crystal  symmetry  system  functional  remark  conduction band minimum below the vacuum level [eV]  experimental value
(0 0 1) InHBr surface  C2/m, no. 12  8.9 Å film  HSE03  -  2.58  -
(11-20) CuNaBrI surface  P3m1, no. 156  4.3 Å film  HSE  -  2.18  -
ScBr3  -  substitutional selenium impurity at the bromine site in a sheet, 4.17% Se  LDA  -  6.43  -
(10-10) ThFr2I6 surface  P-3m1, no. 164  21.8 Å film  TASK  -  1.99  -
MgCaP2Se6  R3, no. 146  freestanding sheet, 3 layers  r²SCAN+rVV10  -  4.04  -
(11-20) Ni2ZrCaSb2 surface  R3m, no. 160  8.7 Å film  r²SCAN+rVV10  -  3.60  -
(1 0 0) CaK2Br4 surface  C2/m, no. 12  6.1 Å film  r²SCAN  -  1.28  -
HfSTe  P21/m, no. 11  freestanding sheet, 2 layers  r²SCAN+D3(BJ)  -  4.91  -
CoMn2O6  -  freestanding sheet  HISS  -  6.39  -
(1 0 0) Ga2In2S5Se surface  C2, no. 5  18.6 Å film  LDA  doubtful: the cells may differ in a second way, such as a distortion that only some of them made, so their differences needn't come from the stated change  5.27  -
Mn2PbBr6  C2/m, no. 12  freestanding sheet, 2 layers  TASK  -  2.81  -
(0 1 0) VIn2O5 surface  Cmcm, no. 63  10.7 Å film  HSE  doubtful  4.69  -
CdZn4SeTe4  R3m  (11-20) surface, 6.4 Å film  LDA  -  3.66  -
(1 1 0) HgBeS2 surface  I-42d, no. 122  5.8 Å film  PBEsol+D3(BJ)  -  4.02  -
(1 1 0) SrBaTe2 surface  P4/mmm, no. 123  6.8 Å film  rev-vdW-DF2  -  2.66  -
Mo2SeTe3  C2/m  sheet, 1 layer  r²SCAN  doubtful  3.72  -
(1 1 0) Al2Ga2InN5 surface  I4mm, no. 107  4.3 Å film  HSE12  -  2.97  -
(0 1 0) orthorhombic TlO4Cl surface  Pnma, no. 62  8.6 Å film  r²SCAN  -  2.44  -
(11-20) BiInTe2 surface  R3m, no. 160  11.0 Å film  HSE  -  3.59  -
(11-20) TlPbCsBr6 surface  P312, no. 149  11.3 Å film  r²SCAN  -  4.84  -
(0 1 0) ZrO2 surface  C2/m, no. 12  7.4 Å film  HSE  -  2.13  ZrO2 (phase not stated): electron affinity 2.5 eV
Rb3HCl2  -  thin film exposing the (11-20) face, about 9 Å thick ({110} on the underlying cubic axes)  GGA-PBEsol  -  1.03  -
(1 0 0) Pb4GeTe5 surface  I4, no. 79  15.0 Å film  HSE  -  3.57  -
(1 0 0) Ruddlesden-Popper TiSr2O4 surface  I4/mmm, no. 139  5.8 Å film  GGA-PBEsol  -  1.91  -